| crystal | symmetry | method | formation energy [eV/atom] |
|---|---|---|---|
| Li₂ZnBr₂Cl₂ | Cmm2, #35 | PET-OMAD-S+D3(BJ) (machine-learned potential) | -1.5 |